Simulation summary

HfMoN2 (P-6m2), (11-20)-oriented surface, 4.4 Å film
functional: PBE
average nearest-neighbor distance: 2.113 Å
extent of the slab's atomic coordinates along the surface normal: 2.981 Å
min. internuclear distance: 2.074 Å

NaIn (Fd-3m), (001)-oriented surface, 3.7 Å film
functional: PBE
average nearest-neighbor distance: 3.146 Å
extent of the slab's atomic coordinates along the surface normal: 2.629 Å
min. internuclear distance: 2.979 Å

HfC, (001) film, about 12 Å thick, with Zr for the outermost Hf
functional: PBEsol
average nearest-neighbor distance: 2.272 Å
thickness t measured between outermost atomic centres: 9.266 Å
nearest-neighbour separation between a substitutional atom and the host film: 2.235 Å

Ga5AlAs6 (Cm), (010)-oriented surface, 12.2 Å film
functional: PBE
average nearest-neighbor distance: 2.480 Å
extent of the slab's atomic coordinates along the surface normal: 10.68 Å
min. internuclear distance: 2.464 Å

WMoSb2 (P-6m2), (11-20) surface, 3.6 Å film
functional: PBE
average nearest-neighbor distance: 2.778 Å
extent of the slab's atomic coordinates along the surface normal: 2.902 Å
min. internuclear distance: 2.775 Å

MoW5 (Cmmm), (010)-oriented surface, 6.7 Å film
functional: PBE
average nearest-neighbor distance: 2.695 Å
extent of the slab's atomic coordinates along the surface normal: 4.375 Å
min. internuclear distance: 2.686 Å

YTe (P63/mmc), (11-20)-oriented surface, 6.4 Å film
functional: PBE
average nearest-neighbor distance: 3.010 Å
extent of the slab's atomic coordinates along the surface normal: 4.462 Å
min. internuclear distance: 2.961 Å

ordered PbS0.5Se0.5 (P4/mmm), (110)-oriented surface, 6.0 Å film
functional: PBEsol
average nearest-neighbor distance: 2.733 Å
extent of the slab's atomic coordinates along the surface normal: 2.856 Å
min. internuclear distance: 2.662 Å

YCuAs2 (P4/nmm), (100)-oriented surface, 3.9 Å film
functional: r2SCAN
average nearest-neighbor distance: 2.559 Å
extent of the slab's atomic coordinates along the surface normal: 3.334 Å
min. internuclear distance: 2.430 Å

Al2NP (P3m1), (11-20)-oriented surface, 3.5 Å film
functional: PBE
average nearest-neighbor distance: 1.918 Å
extent of the slab's atomic coordinates along the surface normal: 2.774 Å
min. internuclear distance: 1.785 Å

VNbO4 (Imm2), (100)-oriented surface, 5.9 Å film
functional: PBEsol
average nearest-neighbor distance: 1.830 Å
extent of the slab's atomic coordinates along the surface normal: 5.197 Å
min. internuclear distance: 1.793 Å

CaMgO4 (P21/c), (001) surface, 10.3 Å film
functional: PBEsol
average nearest-neighbor distance: 1.725 Å
extent of the slab's atomic coordinates along the surface normal: 8.787 Å
min. internuclear distance: 1.490 Å